USbTe in P4/nmm, (100) surface, 6.4 Å film | HSE03 (remark: doubtful: this k-mesh is coarse for a metal) | vacuum work function 4.3 eV
Pt3 Si1(0 1 0) surface in No. 12, 7.8 Å slab | r²SCAN+SOC | average DOS within approximately ±0.2 eV of the Fermi level 0.529 states/eV per atom
Co2 Sb2 Sr1 in No. 139 | PET-OMat-S (machine-learned potential) (remark: without LO-TO splitting) | highest-frequency Γ mode without LO–TO splitting 231 cm^-1
Br2 Cl4 Cs2 Ir1(1 0 0) surface in No. 139, 3.7 Å slab | HSE12 | largest local spin magnetic moment μ_spin 0.701 Bohr magnetons
Ca4Fe4P4CN3 in I4mm | r²SCAN+rVV10 | average DOS within approximately ±0.4 eV of the Fermi level 0.398 states/eV per atom | formation energy referenced to the P4/nmm phases of CaFePN and CaFePC 8.568 meV per atom
Ag1 S1 Te1 Y1 in No. 35 | r²SCAN | average distance from Te to its 5 nearest neighbors 2.981 Å
O7 Sn2 Zn3 in No. 36 | r²SCAN | length of lattice vector a 18.79 Å | lattice parameter b 5.326 Å | unit-cell parameter c 5.311 Å
Ag1 Au1 Pd1 in No. 5 | r²SCAN | average DOS within approximately ±0.2 eV of the Fermi level 0.294 states/eV per atom